First-principles data

GGA-PBEsol predicts that a neutral Li-on-Al antisite in AlBr4Li (space group Cmmm, orthorhombic) (supercell of 48 atoms) has a mean outward NN displacement Δr around the defect of 0.108 Å and a max. displacement of host atoms of 0.502 Å.

GGA-PBE predicts that a neutral Li monovacancy (next to 4 Ag and 4 Li) in AgLi2Sn (space group F-43m, cubic) (supercell of 32 atoms) has a mean outward NN displacement Δr around the defect of -0.136 Å and a max. displacement of host atoms of 0.252 Å.

GGA-PBE gives a neutral Bi-on-Ag antisite in AgBiSeTe (space group R3m, rhombohedral) (supercell of 28 atoms) a mean outward NN displacement Δr around the defect of 0.099 Å and a max. displacement of host atoms of 0.132 Å.

GGA-PBEsol predicts that a neutral C monovacancy in CNZr4 (space group Cmmm, orthorhombic) (supercell of 24 atoms) has a mean outward NN displacement Δr around the defect of 0.033 Å and a max. displacement of host atoms of 0.051 Å.

r²SCAN predicts that a neutral Ga vacancy (site 3 of 4) in Ga4Al3As7 (space group R3m) (56-atom cell) has a mean outward NN displacement Δr around the defect of -0.155 Å and a max. displacement of host atoms of 0.228 Å.

GGA-PBE predicts that a neutral Cd-on-Mg antisite (site 2 of 3) in Mg6CdZnO8 (space group P4/mmm) (32-atom cell) has a mean outward NN displacement Δr around the defect of 0.119 Å and a max. displacement of host atoms of 0.143 Å.

r²SCAN gives a neutral N monovacancy (site 2 of 8) in ordered Si2.5Ge0.5N4 (space group Pm, monoclinic) (supercell of 28 atoms) a mean outward NN displacement Δr around the defect of -0.073 Å and a max. displacement of host atoms of 0.211 Å.

GGA-PBEsol predicts that a neutral Cu vacancy in Cu3N (space group Pm-3m) (32-atom cell) has a mean outward NN displacement Δr around the defect of 0.013 Å and a max. displacement of host atoms of 0.064 Å.